{"compound": "greenockite (cadmium(II) sulfide)", "system": "Au in an interstitial position", "method": "r2SCAN+rVV10", "Bader charge of the Au atom (defect charge +1) [e]": 0.05}